Calculated properties

Formula  Space group  Theory  E_form [eV/atom]
AlPTe4  P-42c  r2SCAN+rVV10  -0.1
Ba5Ga5Ge  P-6m2  r2SCAN  -0.6